Simulation summary

r2SCAN on HSE06 geometries predicts that the (Ga_Hf + Ta_Hf) complex in ordered Hf0.5Zr0.5O2 (space group Pc, no. 7) (polar orthorhombic phase, Hf and Zr in alternate (001) planes, charge -1, spin 1/2, about C1 symmetry, nucleus: Zr with 7 O at 2.03 to 2.29 Å, 3.44 Å from the atom with the most spin) (remark: not checked against measurements) has a CQ(⁹¹Zr) of -24.3 MHz.

HSE06 predicts that the (Si_Hf + Zr_Hf) complex in o-hafnium dioxide (space group Pca21, no. 29) (charge -1, spin 1/2, about C1 symmetry, nucleus: Zr with 7 O at 2.06 to 2.26 Å, part of the defect, 3.26 Å from the atom with the most spin) (remark: the electron may be partly the host's own) has a CQ(⁹¹Zr) of 26.5 MHz, a quadrupolar asymmetry parameter ηQ of 0.50, a net unpaired spin inside the atomic Voronoi polyhedron of 0.006 electrons and an atomic d spin population ρd (PAW sphere) of 0.005 electrons.

r2SCAN on HSE06 geometries gives the (Ta_Zr + O_i) complex in monoclinic zirconium oxide (space group P21/c, no. 14) (charge 0, spin 1/2, about C1 symmetry, nucleus: Zr with 8 O at 2.08 to 2.36 Å, 2.11 Å from the atom with the most spin) (remark: this charge is never the stable one) a CQ(⁹¹Zr) of 25.7 MHz and a net unpaired spin inside the atomic Voronoi polyhedron of -0.016 electrons.